1. Y6GaTe5 in C2/m, No. 12, titanium incorporated on the yttrium sublattice (site 1 of 2), 1 of 18 replaced: hybrid DFT (HSE06) substitution energy 1.73 eV
2. Si6Ge5Sn in Pm, No. 6, aluminum incorporated on the silicon sublattice (site 4 of 6), 1 of 24 replaced: r2SCAN+SOC (remark: doubtful: it includes the strain energy of another functional's geometry) substitution energy 0.55 eV
3. Pd7InGe2 in Fmmm, No. 69, antimony incorporated on the germanium sublattice, 1 of 6 replaced: PET-MAD-S 1.6 (machine-learned potential) substitution energy 0.43 eV
4. ScSbSe2Te in P1, Br substituting for Te (next to 2 Sb and 1 Sc), 1 in 6: rMS-RPBEl (remark: doubtful: it includes the strain energy of another functional's geometry) substitution energy 0.42 eV
5. MgBeCd2Te4 in P1, No. 1, arsenic incorporated on the tellurium sublattice (site 1 of 4), 1 of 16 replaced: hybrid DFT (HSE06) (remark: doubtful: it includes the strain energy of another functional's geometry) substitution energy 1.96 eV
6. TaSn3S8 in P2/m, No. 10, chlorine incorporated on the sulfur sublattice (site 1 of 4), 1 of 16 replaced: r2SCAN+D3(BJ) substitution energy -0.13 eV
7. YBiO3 in C2/c, No. 15, zirconium incorporated on the bismuth sublattice, 1 of 8 replaced: hybrid DFT (HSE06) substitution energy -4.13 eV
8. bismuth tantalate in P-1, No. 2, germanium incorporated on the bismuth sublattice (site 2 of 2), 1 of 4 replaced: SevenNet-l3i5+D3(BJ) (machine-learned potential) substitution energy 1.26 eV
9. IrSn in P-3m1, Cd substituting for Ir, 1 in 18: PET-OMAD-S (machine-learned potential) substitution energy 0.42 eV
10. ordered ZnS0.375Te0.625 in Pm, No. 6, aluminum incorporated on the zinc sublattice (site 6 of 8), 1 of 16 replaced: SG4 substitution energy 0.80 eV
11. zirconium silicate in I4_1/amd, No. 141, magnesium incorporated on the silicon sublattice, 1 of 6 replaced: hybrid DFT (HSE06) (remark: doubtful: it includes the strain energy of another functional's geometry) substitution energy 8.66 eV
12. Cu3AsS4 in P-43m, No. 215, germanium incorporated on the arsenic sublattice, 1 of 4 replaced: DFT-PBEsol substitution energy -1.09 eV
13. Cd4Hg3Te7 in R3m, No. 160, manganese incorporated on the cadmium sublattice (site 3 of 4), 1 of 12 replaced: DFT-PBEsol (remark: doubtful: it includes the strain energy of another functional's geometry) substitution energy 0.93 eV
14. Ba2TiOF6 in Cc, No. 9, bromine incorporated on the fluorine sublattice (site 2 of 6), 1 of 24 replaced: PET-MAD-S 1.6 (machine-learned potential) substitution energy 3.67 eV
15. rock-salt gallium telluride in Fm-3m, No. 225, indium incorporated on the gallium sublattice, 1 of 27 replaced: hybrid DFT (HSE06) (remark: doubtful) substitution energy -0.19 eV
16. Ti2TaPt3 in Imma, No. 74, manganese incorporated on the titanium sublattice (next to 8 Pt, 2 Ta and 2 Ti), 1 of 12 replaced: DFT (r2SCAN) (remark: doubtful: the cells may be in different spin or electronic states, so their differences needn't come from the stated change) substitution energy 0.42 eV
17. arsenic monosulfide in P2_12_12_1, No. 19, chlorine incorporated on the sulfur sublattice (site 1 of 2), 1 of 16 replaced: r2SCAN+D3(BJ) substitution energy -0.02 eV
18. LaRhIn2 in Cmcm, No. 63, ruthenium incorporated on the rhodium sublattice, 1 of 8 replaced: PET-OMat-S (machine-learned potential) substitution energy 1.07 eV
19. Sc3N2 in P-3m1, No. 164, phosphorus incorporated on the nitrogen sublattice, 1 of 14 replaced: DFT-PBEsol substitution energy 2.54 eV
20. Cd4Zn2STe5 in Cm, No. 8, selenium incorporated on the tellurium sublattice (site 1 of 5), 1 of 15 replaced: PET-OMAD-S+D3(BJ) (machine-learned potential) substitution energy -0.51 eV
21. Ir3ZnGa2 in P4/mmm, Ni substituting for Zn, 1 in 4: hybrid DFT (HSE06) substitution energy 0.63 eV
22. A15 Cr3Ge, magnesium incorporated on the germanium sublattice, 1 of 8 replaced: r2SCAN+rVV10 substitution energy 2.73 eV
23. ScS in P63/mmc, W substituting for Sc, 1 in 16: DFT (r2SCAN) substitution energy 5.28 eV
24. Y4CSn2 in I4/mmm, Sb substituting for Sn, 1 in 10: DFT (LDA) (remark: doubtful: it includes the strain energy of another functional's geometry) substitution energy -0.55 eV
25. A15 Nb3Si, antimony incorporated on the niobium sublattice, 1 of 24 replaced: DFT (r2SCAN) substitution energy 0.53 eV
26. Ti2Pt2NiCuAl2 in P-4m2, No. 115, manganese incorporated on the copper sublattice, 1 of 4 replaced: DFT (r2SCAN) substitution energy 0.11 eV
27. auricupride (AuCu3), zirconium incorporated on the gold sublattice, 1 of 8 replaced: DFT (r2SCAN) substitution energy 0.29 eV
28. ordered GaSe0.25S0.75 in C2/m, No. 12, lead incorporated on the gallium sublattice (site 4 of 4), 1 of 24 replaced: DFT (LDA) (remark: doubtful: it includes the strain energy of another functional's geometry) substitution energy 2.02 eV
29. KYRuH6 in F-43m, Ba substituting for K, 1 in 8: optB86b-vdW (remark: doubtful: it includes the strain energy of another functional's geometry) substitution energy -0.18 eV
30. Cu3GaAl2Se6 in C2, No. 5, tin incorporated on the aluminum sublattice (site 1 of 3), 1 of 8 replaced: vdW-DF-C09 (remark: doubtful: it includes the strain energy of another functional's geometry) substitution energy 2.03 eV
31. Ga3AlSeTe5 in Cm, No. 8, antimony incorporated on the selenium sublattice, 1 of 5 replaced: DFT-PBEsol substitution energy 1.41 eV
32. Heusler TiCu2Al, rhenium incorporated on the copper sublattice, 1 of 16 replaced: PET-MAD-S 1.6 (machine-learned potential) substitution energy 0.03 eV